At the ωB97X-D3(BJ) level, the transition state for the gas-phase protolysis reaction HfI4 + PH3 → Hf(PH2)I3 + HI (reaction path with 2S+1 = 1) shows a length of the developing hydrogen–iodine bond of 1.71 Å and a Mayer bond order of the forming H-I bond of 0.72.